| Formula | Space group | Case | Theory | Remark | Mean electron mass [m_e] | measured |
|---|---|---|---|---|---|---|
| BaMg2Si2O7 | C2/c | +2% uniaxial strain along [100] | r2SCAN+D3(BJ)-ATM+SOC | - | 0.43 | - |
| monoclinic Ag2As2Cs3K | No. 6 | on the lattice of Cs3KAg2P2 | TPSS | doubtful | 0.45 | - |
| orthorhombic Sb2Se3 | Pnma | +3% shear strain between [001] and [010] | HSE06+D3 | - | 0.30 | unstrained Sb2Se3 (Pnma): electron mass = 2.2 m_e |
| rhombohedral Al4As4InSb | No. 160 | -1% biaxial strain in the (0001) plane | SCAN | doubtful | 0.10 | - |
| moganite (silica) | - | +1.6% biaxial strain in the (010) plane | r2SCAN meta-GGA | - | 0.50 | SiO2 (amorphous): electron mass = 0.5 m_e (film, tunnelling effective mass, thermally grown thin oxide, Fowler-Nordheim tunnelling) |
| Ti2Si5C7 | R3m | - | r2SCAN meta-GGA | - | 0.52 | - |
| monoclinic BaCF | No. 12 | +3% shear strain between [100] and [010] | BLYP+D3 | - | 0.90 | - |
| triclinic Cd3MgS3Se2Zn | No. 1 | P1 order with 47% unlike pairs | WC | - | 0.13 | - |